Computed values

[r2SCAN] Ca3Rh2Bi3 (space group Cmcm): K0 = 62 GPa
[r2SCAN] HoNiGe3 (space group Cmmm): K0 = 109 GPa
[r2SCAN] Rb2SiS3 (space group C2/m): K0 = 18 GPa
[r2SCAN+rVV10] AuGeTe (space group Pca21): K0 = 82 GPa
[r2SCAN] ω-IrCu2Al7: K0 = 131 GPa
[r2SCAN] Zr2Ta2C3 (space group C2/m): K0 = 226 GPa
[r2SCAN] Cs6KPt (space group C2/c): K0 = 2 GPa
[r2SCAN] Zn3BeTe4 (space group P-43m): K0 = 52 GPa
[r2SCAN] RbDyO2 (space group R-3m): K0 = 90 GPa
[r2SCAN+rVV10] CdSn2As2 (space group I41/amd): K0 = 53 GPa
[r2SCAN] ScTcSn4 (space group I4/mcm): K0 = 94 GPa
[r2SCAN] α-Fe6Ga5: K0 = 135 GPa
[r2SCAN] HfVGe (space group I4/mmm): K0 = 142 GPa
[r2SCAN+rVV10] Sr4Nb3O10 (space group I4/mmm): K0 = 168 GPa
[r2SCAN] Mg3Nb2O8 (space group C2/m): K0 = 118 GPa
[r2SCAN] Sc2Ni3 (space group I4/mmm): K0 = 121 GPa
[r2SCAN+rVV10] KScW2O8 (space group P-3m1): K0 = 43 GPa
[r2SCAN] Zr3AuO (space group Cmcm): K0 = 160 GPa
[r2SCAN+rVV10] NaSnN (space group P63mc): K0 = 62 GPa
[r2SCAN] Pd2Si (space group I4/mmm): K0 = 176 GPa
[r2SCAN+rVV10] BaYAgTe3 (space group Cmcm): K0 = 41 GPa
[r2SCAN] A-site-ordered spinel LiInCr4S8: K0 = 78 GPa
[r2SCAN] kappa-Zr9W4Fe: K0 = 130 GPa
[r2SCAN] CsNaGa2H8 (space group R-3): K0 = 11 GPa